DFT results

second transition state in the aqueous cleavage of the Si-Si bond of Si(SiH3)2F-SiH3 (a cluster model of silicon) by water (helped by NH3), 3 further explicit waters, etchant at 1 mol/L, associative path; at this point: Si-Si breaks
functional: ωB97M-V/SMD//B3LYP-D4
Si-Si Wiberg bond order (bond to the leaving group): 0.19
IAO charge on the central Si atom: 1.04 e
leaving Si atom charge (IAO): -0.25 e

first intermediate in the aqueous cleavage of the Si-Si bond of SiH2(SiH3)-SiH3 (a cluster model of silicon) by F⁻, 2 further explicit waters, etchant at 1 mol/L, associative path; at this point: adduct
functional: ωB97M-V/SMD//B3LYP-D4
Si-Si Wiberg bond order (bond to the leaving group): 0.98
IAO charge on the central Si atom: 0.41 e
leaving Si atom charge (IAO): 0.35 e
Wiberg index of the Si–F bond just formed: 0.25

fifth transition state in the aqueous cleavage of the Si-Si bond of SiF3-SiH3 (a cluster model of silicon) by NH2O⁻, 3 further explicit waters, etchant at 1 mol/L, associative path; at this point: Si-Si breaks
functional: ωB97M-V/SMD//B3LYP-D4
Si-Si Wiberg bond order (bond to the leaving group): 0.18
IAO charge on the central Si atom: 1.92 e
leaving Si atom charge (IAO): -0.21 e

second transition state in the aqueous oxidation of the Si-Si bond of SiH(NH2)2-SiH3 (a cluster model of silicon-rich nitride) by H2O2, 3 further explicit waters, etchant at 1 mol/L, multistep oxidation; at this point: Si-O forms, Si-Si breaks, O-O breaks and H transfer
functional: ωB97M-V/SMD//B3LYP-D4
Si-Si Wiberg bond order (bond to the leaving group): 0.68
IAO charge on the central Si atom: 1.25 e
leaving Si atom charge (IAO): 0.29 e